Calculated properties

Co3Fe (Pm-3m) / MS2 / computed band gap 0.00 eV
AlNbBi2Cl2 (P2/m) / PBE+D3(BJ) / formation energy -0.33 eV/atom
K2O (Fm-3m) / DFT (PBEsol) / electron effective mass 0.39 m_e
InGaSe2 (R3m) / PBE+D3(BJ) / hole mass (harmonic mean over directions) 0.125 m_e / shear modulus (Hill average) 17.37 GPa / Young's modulus (Hill average) 43.30 GPa / elastic constant C11 75.39 GPa / elastic constant C12 21.49 GPa